Formula & System & Functional & Remark & Result \\
\hline
amorphous In-Zn-O with In:Zn = 5:1 & In atom (bonded to 6 O; 3.34 Å from the defect) at interstitial H (charge -1; as H on metal; nearest metals Zn at 1.8 Å, In at 2.0 Å, In at 3.3 Å, In at 3.3 Å and In at 3.4 Å) & HSE06 on r²SCAN geometries & such values missed their lab check, which had only other elements; a learned potential made the glass; usually not the lowest form at this charge & ¹¹⁵In quadrupole coupling C_Q (eQV_zz/h) -342 MHz \\
(110) surface of tungsten with a 2×1 superstructure of oxygen in threefold hollows at half-monolayer coverage & O atom (in O2Ru; bonded to Ru, and to 3 W of the surface) of reacted RuO4 (split into O2Ru (on W) and 2 × O (on W)), at a coverage of 0.88/nm² & PBEsol ΔSCF on r²SCAN+rVV10 geometries & its lab check passed, but had no case like this; other products may be lower & O 1s core-level binding energy relative to E_F (calibrated against one experimental peak) 530.93 eV \\